Simulation summary

## Y3MnAl3Si2 (space group P-62m, no. 189), (10-10) facet, t_film = 5.9 Å
HSE results
remark: not the ground state; doubtful: it includes the strain energy of another functional's geometry
E_surf: 1.4 J/m²

## Mg3Cd3S2Se4 (space group P3m1), Br substituting for S (next to 4 Mg), 1 in 8
LAK results
calculated largest energy gap near the Fermi level: 1.758 eV
calculated energy gap between occupied and unoccupied states: 0.000 eV

## Ge2MnSe4 (space group R-3m)
GGA-PBEsol results
DOS near EF (about ±0.4 eV): 0.366 states/eV per atom
spin polarization ratio near the Fermi energy: 37.61 %
largest on-site spin moment: 3.910 μ_B

## CoNiCuSi (space group F-43m, no. 216)
r²SCAN results
cell length a: 5.560 angstrom

## Ca2Zn3 (space group Immm, no. 71), (100) facet, t_film = 8.8 Å
HSE results
calculated bandgap energy: 0.0 eV

## EuHBr (space group P4/nmm, no. 129), Na_{Eu} defect, Na doping level: 25%
r2SCAN+SOC results
net spin magnetization integrated over the cell: 19.94 μ_B
largest on-site spin moment: 6.359 μ_B
maximum magnitude of the site-projected orbital moment: 0.547 μ_B

## Ru5Ni (space group R32), Cu substituting for Ni, 1 in 4
r²SCAN results
DOS near EF (about ±0.4 eV): 0.944 states/eV per atom

## Au8Ga3Sn2 (space group C2/m, no. 12)
r²SCAN results
DOS near EF (about ±0.4 eV): 0.295 states/eV per atom

## Ru2Co (space group P-3m1), (0001) surface, 12.6 Å film
optB88-vdW results
remark: doubtful: it includes the strain energy of another functional's geometry
E_surf: 2.6 J/m²

## Ti2Co3Ir3 (space group R-3m, no. 166)
GGA-PBEsol results
elastic constant C33: 543.2 GPa
elastic constant C44: 125.3 GPa
Poisson's ratio (Hill): 0.273
longitudinal wave velocity of the polycrystalline aggregate: 5.892 km s⁻¹
polycrystalline shear wave velocity: 3.290 km s⁻¹
Debye temperature from elastic constants: 466.7 K

## Cs2PbSn2Te4 (space group C2/m, no. 12), (010) facet, t_film = 8.8 Å
PBEsol+D3 results
remark: doubtful: it includes the strain energy of another functional's geometry
E_surf: 0.4 J/m²

## Sc2Si3 (space group Fdd2, no. 43), (100) facet, t_film = 4.5 Å
HSE results
calculated bandgap energy: 0.0 eV